Computed values

Co replacing Ni (site 1 of 2) in Ni6AgIn4Bi (#44) (1-in-18 replacement) was studied in HSE06, where its density of states within about 0.4 eV of the Fermi level equals 0.341 states/eV per atom.
Within GGA-PBEsol, Pt replacing Ag (site 1 of 3) in Ag5In3 (#65) (1-in-20 replacement) is found to have a density of states within about 0.4 eV of the Fermi level of 0.315 states/eV per atom.